Ta6Mo5Co(001) [Immm] (film thickness 6.7 Å) was studied in r2SCAN+rVV10, where its surface energy equals 3.31 J/m2.